First-principles data

H-containing amorphous SiBCN (8 at.% H, simulated as Si28B24N54C8H10), reaction B-N + HF → B-F + H-N of one molecule with one B-N bond, at one 1.45 Å bond picked for a low transition state and for a low product, with the attacked B bonded to 3 N, and the leaving N to 1 H and 2 B at angles of 104° and 118° to the bond by transition-state theory on r2SCAN+rVV10 (remark: not checked against measurements; the glass is a bond-switching model; the highest of 2 saddles; the attacked bond doesn't fully break; no tunnelling or back reaction) → log10(A/s⁻¹) at 25 °C (ZPE term included in A) 12.5, log10(A/s⁻¹) at 400 °C (ZPE term included in A) 12.2, log10(A/s⁻¹) at 900 °C (ZPE term included in A) 12.1
magnesium and niobium co-doped zinc blende GaN, 25 at.% Mg and 12.5 at.% Nb on the cation sublattice, unstressed, disorder represented by a single Ga30Mg12Nb6N48 quasirandom cell by PBEsol (remark: the same calculation in HSE06 missed its lab check) → computed E_g (counting any defect levels) 1.15 eV
amorphous SiO2 with 4.1 OH/nm², Mo(CO)6 adsorbed on a full inhibitor layer of 1,2,4-triazole (bound by triazole + OH* → C2H2N3* + H2O; 3.4 per nm²), less one molecule per cell,, supercell area of 1.45 nm² by r2SCAN+rVV10 (remark: not checked against measurements; one patch of a glass that a learned potential made; the slab has a lower form) → adsorption energy of the intact molecule, negative when bound -0.69 eV
Al6Re in Cmcm, interstitial Al by r2SCAN (remark: not checked against measurements) → activation volume of migration along the b axis 3.4 Å3, harmonic transition state theory (hTST) attempt frequency for jumps along b 0.34 THz, magnitude of the imaginary frequency at the saddle point along b 1.7 THz